Simulation summary

Within HSE06 hybrid DFT, tetragonal Cu2SbTi [P4/mmm] is found to have a bulk modulus B of 122 GPa. trigonal Cd5MgS4Te2 [P3m1] was studied in PET-OMat-S (machine-learned potential), where its bulk modulus B equals 45 GPa. tetragonal Al3InSc6Zn2 [I4mm] was studied in DFT (PBEsol), where its bulk modulus B equals 81 GPa. Within PET-OMAD-S (machine-learned potential), orthorhombic Ag3AuP2Sb2Sr4 [Imm2] is found to have a bulk modulus B of 54 GPa. Within DFT (PBEsol), Al8P7As [P3m1] is found to have a bulk modulus B of 85 GPa. Within DFT (PBEsol), Mg2NiPd [Fm-3m] is found to have a bulk modulus B of 100 GPa. CaMgScWO6 [Cm] was studied in SevenNet-l3i5 (machine-learned potential), where its bulk modulus B equals 151 GPa. trigonal C3SiTaTi [P3m1] was studied in DFT (PBEsol), where its bulk modulus B equals 196 GPa. Within DFT (PBEsol), monoclinic CaO4Rb2Th [P2/m] is found to have a bulk modulus B of 72 GPa. Within r2SCAN meta-GGA, monoclinic HgNa2SSe3Sn [Cm] is found to have a bulk modulus B of 30 GPa. Within r2SCAN meta-GGA, rhombohedral CuPSSi [R3m] is found to have a bulk modulus B of 102 GPa. tetragonal Cs4Li4STe3 [I4mm] was studied in DFT (PBEsol), where its bulk modulus B equals 16 GPa. Sn3Si5 [R3m] was studied in DFT (PBEsol), where its bulk modulus B equals 67 GPa. monoclinic CsGaSe2 [C2/c] was studied in PET-OMat-S+D3(BJ) (machine-learned potential), where its bulk modulus B equals 15 GPa. Within DFT (PBEsol), tetragonal Cu2GeTi [P4/mmm] is found to have a bulk modulus B of 148 GPa. trigonal AuTbY2Zn2 [P-3m1] was studied in MACE-MPA-0 (machine-learned potential), where its bulk modulus B equals 64 GPa. Within rVV10, rhombohedral Sb4Se3 [R-3m] is found to have a bulk modulus B of 39 GPa. Within PET-OMAD-S+D3(BJ) (machine-learned potential), InZn3GaSe6 [R3m] is found to have a bulk modulus B of 60 GPa. hexagonal AgAlNiZr [P-6m2] was studied in SevenNet-0 (machine-learned potential), where its bulk modulus B equals 141 GPa. Within HSE06 hybrid DFT, tetragonal Cd2HfZn3 [P4/mmm] is found to have a bulk modulus B of 75 GPa. trigonal SnTaTe6Zr [P3m1] was studied in rVV10, where its bulk modulus B equals 29 GPa. Zr2CoAs4 [P-4m2] was studied in DFT (PBEsol), where its bulk modulus B equals 131 GPa. Within PET-OMat-S (machine-learned potential), tetragonal Al2BLaOs2 [P4/mmm] is found to have a bulk modulus B of 144 GPa. orthorhombic Ag2RuW [Ama2] was studied in DFT (PBEsol), where its bulk modulus B equals 155 GPa.